DFT results

| Crystal | Symmetry | System | Functional | Remark | Result |
|---|---|---|---|---|---|
| Ni | Fm-3m | C trapped at a vacancy, ferromagnetic, vacancies in equilibrium, under 1 bar each of CH4 and H2, if no compound forms | r2SCAN on rescaled RPBE geometries | not checked against measurements; this functional tends to overestimate metals' moments | common logarithm of the equilibrium C-to-host atom ratio in solid solution at 100 °C -39.7; common logarithm of the equilibrium C-to-host atom ratio in solid solution at 400 °C -19.3; common logarithm of the equilibrium C-to-host atom ratio in solid solution at 800 °C -9.6 |
| Pd (palladium) | No. 225 | interstitial carbon atom, p(CH4) = p(H2) = 1 bar, assuming no compound formation | DFT (r2SCAN) | this method missed its lab check on heats of solution; run without spin, though r2SCAN would give the crystal moments; beyond the dilute limit, so only a formal value | common logarithm of the equilibrium C-to-host atom ratio in solid solution at 800 °C -0.6 |
| CoSi (cobalt monosilicide) | No. 198 | interstitial carbon atom, p(CH4) = p(H2) = 1 bar, assuming no compound formation | PBEsol on rescaled r2SCAN geometries | not checked against measurements | common logarithm of the equilibrium C-to-host atom ratio in solid solution at 100 °C -64.1; common logarithm of the equilibrium C-to-host atom ratio in solid solution at 400 °C -33.3; common logarithm of the equilibrium C-to-host atom ratio in solid solution at 800 °C -18.8 |
| Cu (copper) | No. 225 | interstitial carbon atom, p(CH4) = p(H2) = 1 bar, assuming no compound formation | r2SCAN+rVV10 on rescaled r2SCAN geometries | the same calculation in r2SCAN missed its lab check on heats of solution | common logarithm of the equilibrium C-to-host atom ratio in solid solution at 100 °C -41.8; common logarithm of the equilibrium C-to-host atom ratio in solid solution at 400 °C -20.9; common logarithm of the equilibrium C-to-host atom ratio in solid solution at 800 °C -10.9 |
| V (vanadium) | No. 229 | vacancy-trapped carbon, vacancies in thermal equilibrium, CH4 and H2 partial pressures of 1 bar each, neglecting compound formation | RPBE on rescaled r2SCAN geometries | not checked against measurements; run without spin, though r2SCAN would give the crystal moments | common logarithm of the equilibrium C-to-host atom ratio in solid solution at 100 °C -21.8; common logarithm of the equilibrium C-to-host atom ratio in solid solution at 400 °C -9.2; common logarithm of the equilibrium C-to-host atom ratio in solid solution at 800 °C -3.1 |
| RuSi (ruthenium monosilicide) | No. 221 | interstitial carbon atom, p(CH4) = p(H2) = 1 bar, assuming no compound formation | DFT (r2SCAN) | not checked against measurements | common logarithm of the equilibrium C-to-host atom ratio in solid solution at 100 °C -55.5; common logarithm of the equilibrium C-to-host atom ratio in solid solution at 400 °C -28.4; common logarithm of the equilibrium C-to-host atom ratio in solid solution at 800 °C -15.6 |
| Mo (molybdenum) | No. 229 | interstitial carbon atom, p(CH4) = p(H2) = 1 bar, assuming no compound formation | RPBE on rescaled r2SCAN geometries | the same calculation in r2SCAN missed its lab check on heats of solution | common logarithm of the equilibrium C-to-host atom ratio in solid solution at 100 °C -25.8; common logarithm of the equilibrium C-to-host atom ratio in solid solution at 400 °C -11.8; common logarithm of the equilibrium C-to-host atom ratio in solid solution at 800 °C -5.1 |
| RuAl (ruthenium aluminide) | No. 221 | interstitial carbon atom, p(CH4) = p(H2) = 1 bar, assuming no compound formation | RPBE on rescaled r2SCAN geometries | not checked against measurements | common logarithm of the equilibrium C-to-host atom ratio in solid solution at 100 °C -25.1; common logarithm of the equilibrium C-to-host atom ratio in solid solution at 400 °C -11.6; common logarithm of the equilibrium C-to-host atom ratio in solid solution at 800 °C -5.1 |
| Pt (platinum) | No. 225 | interstitial carbon atom, p(CH4) = p(H2) = 1 bar, assuming no compound formation | RPBE on rescaled r2SCAN geometries | the same calculation in r2SCAN missed its lab check on heats of solution; run without spin, though r2SCAN would give the crystal moments | common logarithm of the equilibrium C-to-host atom ratio in solid solution at 100 °C -29.6; common logarithm of the equilibrium C-to-host atom ratio in solid solution at 400 °C -14.0; common logarithm of the equilibrium C-to-host atom ratio in solid solution at 800 °C -6.6 |
| CoAl | Pm-3m | interstitial C, under 1 bar each of CH4 and H2, if no compound forms | RPBE on rescaled r2SCAN geometries | not checked against measurements; run without spin, though r2SCAN would give the crystal moments | common logarithm of the equilibrium C-to-host atom ratio in solid solution at 100 °C -53.9; common logarithm of the equilibrium C-to-host atom ratio in solid solution at 400 °C -27.5; common logarithm of the equilibrium C-to-host atom ratio in solid solution at 800 °C -15.1 |
| OsAl | No. 221 | interstitial carbon atom, p(CH4) = p(H2) = 1 bar, assuming no compound formation | PBEsol on rescaled r2SCAN geometries | not checked against measurements | common logarithm of the equilibrium C-to-host atom ratio in solid solution at 100 °C -28.3; common logarithm of the equilibrium C-to-host atom ratio in solid solution at 400 °C -13.4; common logarithm of the equilibrium C-to-host atom ratio in solid solution at 800 °C -6.2 |